Calculated properties

With r2SCAN, we obtain for an In atom (bonded to 5 O; to 6 O without the defect; 2.68 Å from the defect) at an O vacancy (charge +2; the missing O was bonded to 2 In and 2 Zn; nearest metals Zn at 2.2 Å, In at 2.5 Å, Zn at 2.6 Å, In at 2.7 Å and Zn at 3.6 Å) in amorphous In-Ga-Zn-O (In:Ga:Zn = 3:1:1) (remark: not checked against measurements; a learned potential made the glass; without the cell's charged background, about 0.2 eV higher per unit of positive charge; with the core hole its sign may differ) an In 1s binding energy shift without final-state effects, relative to the In average in the defect-free film of 0.24 eV and a change in the atom's initial-state In 1s binding energy on introducing the defect of 0.16 eV.
With r2SCAN, we obtain for an In atom (with a share of the trapped electrons; neighbours O at 2.15, 2.22 and 2.33 Å; nearest metal Zn at 3.01 Å; 2.03 Å from the defect) at an O vacancy with one H 4.0 Å away (charge -1; as H on metal; the missing O was bonded to 2 In and 1 Ga; the metals nearest to the vacant site are Zn at 1.7 Å, In at 2.0 Å, In at 2.5 Å, Zn at 3.0 Å and Ga at 3.5 Å) in amorphous InGaZnO4 (cooled at 270 K/ps) (remark: not checked against measurements; a learned potential made the glass; it may ionize in a larger cell; metals trap two of the electrons, and in HSE06 such forms are almost never as stable as charge +1; without the cell's charged background, about 0.2 eV higher per unit of positive charge; with the core hole its sign may differ) an In 1s binding energy shift without final-state effects, relative to the In average in the defect-free film of -0.03 eV and a change in the atom's initial-state In 1s binding energy on introducing the defect of -0.60 eV.
With r2SCAN, we obtain for an In atom (bonded to 6 O; 3.30 Å from the defect) at an O vacancy holding one H (charge +1; as H on metal; the missing O was bonded to 1 In and 3 Ga; nearest metals Ga at 1.9 Å, Ga at 1.9 Å, Ga at 2.2 Å, In at 2.3 Å and Ga at 3.4 Å) in amorphous In-Ga-O with In:Ga = 1:2 (remark: not checked against measurements; a learned potential made the glass; without the cell's charged background, about 0.2 eV higher per unit of positive charge; with the core hole its sign may differ) an In 1s binding energy shift without final-state effects, relative to the In average in the defect-free film of -0.05 eV and a change in the atom's initial-state In 1s binding energy on introducing the defect of 0.18 eV.
Calculations on an In atom (bonded to 6 O; 3.38 Å from the defect) at interstitial H (charge +1; as a hydroxyl; nearest metals Ga at 2.3 Å, In at 2.4 Å, Ga at 2.6 Å, In at 3.0 Å and In at 3.4 Å) in amorphous In-Ga-O with In:Ga = 2:1 with r2SCAN (remark: not checked against measurements; a learned potential made the glass; without the cell's charged background, about 0.2 eV higher per unit of positive charge; with the core hole its sign may differ) yield an In 1s binding energy shift without final-state effects, relative to the In average in the defect-free film of -0.09 eV and a change in the atom's initial-state In 1s binding energy on introducing the defect of 0.00 eV.
With r2SCAN, we obtain for an In atom (with a share of the trapped electrons; neighbours O at 2.06, 2.18 and 2.19 Å; nearest metal In at 2.74 Å; 4.54 Å from the defect) at interstitial H (charge -1; as a hydroxyl; nearest metals Zn at 2.4 Å, Zn at 2.5 Å, Ga at 2.5 Å, In at 2.8 Å and Ga at 3.0 Å) in amorphous In-Ga-Zn-O (In:Ga:Zn = 2:1:3) (remark: not checked against measurements; a learned potential made the glass; metals trap two of the electrons, and in HSE06 such forms are almost never as stable as charge +1; includes a lasting rearrangement of the glass; without the cell's charged background, about 0.2 eV higher per unit of positive charge; with the core hole its sign may differ) an In 1s binding energy shift without final-state effects, relative to the In average in the defect-free film of 0.54 eV and a change in the atom's initial-state In 1s binding energy on introducing the defect of -0.20 eV.
Calculations on an In atom (bonded to 5 O and 1 H; to 5 O without the defect; 2.38 Å from the defect) at an O vacancy holding one H (charge -1; as H on metal; the missing O was bonded to 3 In; nearest metals In at 1.7 Å, In at 1.9 Å, In at 2.2 Å, In at 3.3 Å and In at 3.7 Å) in In2O3 in the amorphous state with r2SCAN (remark: not checked against measurements; a learned potential made the glass; the structure isn't a minimum in HSE06; it may ionize in a larger cell; metals trap two of the electrons, and in HSE06 such forms are almost never as stable as charge +1; without the cell's charged background, about 0.2 eV higher per unit of positive charge; with the core hole its sign may differ) yield an In 1s binding energy shift without final-state effects, relative to the In average in the defect-free film of 0.04 eV and a change in the atom's initial-state In 1s binding energy on introducing the defect of -0.05 eV.
Calculations on an In atom (bonded to 6 O; 2.63 Å from the defect) at interstitial H (charge -1; as a hydroxyl; nearest metals Zn at 2.4 Å, In at 2.6 Å, In at 2.7 Å, Ga at 2.9 Å and Zn at 2.9 Å) in amorphous In-Ga-Zn-O (In:Ga:Zn = 1:1:2) with r2SCAN (remark: not checked against measurements; a learned potential made the glass; it may ionize in a larger cell; metals trap two of the electrons, and in HSE06 such forms are almost never as stable as charge +1; includes a lasting rearrangement of the glass; without the cell's charged background, about 0.2 eV higher per unit of positive charge; with the core hole its sign may differ) yield an In 1s binding energy shift without final-state effects, relative to the In average in the defect-free film of 0.23 eV and a change in the atom's initial-state In 1s binding energy on introducing the defect of 0.13 eV.
With r2SCAN, we obtain for an In atom (bonded to 5 O; 3.49 Å from the defect) at an O vacancy holding one H (charge -1; as H on metal; the missing O was bonded to 2 In and 2 Zn; nearest metals Zn at 1.9 Å, In at 2.1 Å, Zn at 2.4 Å, In at 2.5 Å and Zn at 2.9 Å) in amorphous In-Zn oxide (In:Zn = 1:2) (remark: not checked against measurements; a learned potential made the glass; it may ionize in a larger cell; metals trap two of the electrons, and in HSE06 such forms are almost never as stable as charge +1; includes a lasting rearrangement of the glass; without the cell's charged background, about 0.2 eV higher per unit of positive charge; with the core hole its sign may differ) an In 1s binding energy shift without final-state effects, relative to the In average in the defect-free film of 0.07 eV and a change in the atom's initial-state In 1s binding energy on introducing the defect of 0.12 eV.
With r2SCAN, we obtain for an In atom (bonded to 6 O; 3.96 Å from the defect) at an O vacancy (charge 0; the missing O was bonded to 2 Ga; nearest metals Ga at 1.7 Å, Ga at 1.7 Å, Zn at 2.7 Å, Ga at 2.9 Å and Zn at 3.1 Å) in amorphous In-Ga-Zn-O (In:Ga:Zn = 1:4:1) (remark: not checked against measurements; a learned potential made the glass; with the core hole its sign may differ) an In 1s binding energy shift without final-state effects, relative to the In average in the defect-free film of 0.26 eV and a change in the atom's initial-state In 1s binding energy on introducing the defect of -0.04 eV.
With r2SCAN, we obtain for an In atom (bonded to 5 O and 1 H; to 5 O without the defect; 2.13 Å from the defect) at interstitial H (charge -1; as H on metal; nearest metals In at 1.8 Å, In at 2.1 Å, In at 2.8 Å, In at 3.1 Å and In at 3.2 Å) in amorphous In-Zn oxide (In:Zn = 5:1) (remark: not checked against measurements; a learned potential made the glass; usually not the lowest form at this charge; without the cell's charged background, about 0.2 eV higher per unit of positive charge; with the core hole its sign may differ) an In 1s binding energy shift without final-state effects, relative to the In average in the defect-free film of 0.04 eV and a change in the atom's initial-state In 1s binding energy on introducing the defect of -0.33 eV.
With r2SCAN, we obtain for an In atom (bonded to 6 O; 3.71 Å from the defect) at an O vacancy (charge +2; the missing O was bonded to 2 In and 2 Ga; nearest metals Ga at 2.3 Å, In at 2.3 Å, Ga at 2.4 Å, In at 2.6 Å and Ga at 3.4 Å) in amorphous In-Ga-O with In:Ga = 3:1 (remark: not checked against measurements; a learned potential made the glass; includes a lasting rearrangement of the glass; without the cell's charged background, about 0.2 eV higher per unit of positive charge; with the core hole its sign may differ) an In 1s binding energy shift without final-state effects, relative to the In average in the defect-free film of -0.09 eV and a change in the atom's initial-state In 1s binding energy on introducing the defect of 0.29 eV.
Calculations on an In atom (bonded to 5 O; to 6 O without the defect; 2.26 Å from the defect) at an O vacancy (charge +2; the missing O was bonded to 2 In, 1 Ga and 1 Zn; nearest metals In at 2.3 Å, Zn at 2.3 Å, In at 2.9 Å, Ga at 2.9 Å and Ga at 3.4 Å) in amorphous In-Ga-Zn-O (In:Ga:Zn = 2:3:1) with r2SCAN (remark: not checked against measurements; a learned potential made the glass; without the cell's charged background, about 0.2 eV higher per unit of positive charge; with the core hole its sign may differ) yield an In 1s binding energy shift without final-state effects, relative to the In average in the defect-free film of 0.44 eV and a change in the atom's initial-state In 1s binding energy on introducing the defect of 0.31 eV.